Crystal, Symmetry, System, Functional, Lowest optical-branch frequency at the BZ center (negative for an imaginary mode) [cm-1]
CsH₅K₂Rb₂, "C2/m, no. 12", -, DFT-PBEsol, 46.05
AuPt₄, "I4/m, no. 87", -, DFT-PBEsol, 96.66
HO₂PbV, "P4/mmm, no. 123", on the lattice of BaVO2H, DFT-PBEsol, -62.00
Ba₂CdO₆W, "I4/m, no. 87", at 2 GPa, SevenNet-l3i5 (machine-learned potential), 21.43
CdCsNaO₂, "C2/m, no. 12", -, DFT-r2SCAN, 30.69
F₅Fr₂Rh, "P4/mmm, no. 123", -, DFT-r2SCAN, 41.46
AlPtSr₂, "R3m, no. 160", -2% uniaxial strain along [11-20], DFT-PBEsol, 67.52
WTiSe3Te, P3m1, -, rVV10, 13.04